First-principles data

1. hydroxylated α-Al2O3 (0001) with terminal and bridging OH densities of 5.1 and 5.1 nm⁻² respectively, reaction O-H* + GaMe3 → O-GaMe2* + CH4 (first ligand exchange), periodic cell with a 1.37 nm² cross section: r2SCAN+rVV10 post-reaction bond distance R(Ga-O) of the newly formed bond 2.03 Å